Calculated properties

Compound  System  Functional  Result
second intermediate in the aqueous cleavage of the B-O bond of B(OH)2-OSi(OH)3 (a cluster model of borosilicate glass) by HF2⁻  6 further explicit waters, etchant at 1 mol/L, associative path; at this point: adduct  B3LYP-D4/C-PCM  B–O distance to the leaving group 1.620 Å; d(B–F) of the new bond 1.417 Å; ∠(new ligand–central atom–leaving group) 103 deg
the product complex of the gas-phase ligand exchange MoO2(acac)2 + BH3 → MoH(O)2(acac) + BH2OC(CH3)(CHC(CH3)(O))  singlet; acac: acetylacetonate  ωB97X-D3(BJ)  separation of the boron and oxygen atoms between which the reaction forms a bond 1.51 Å; MBO of the B–O bond that forms in the reaction 1.69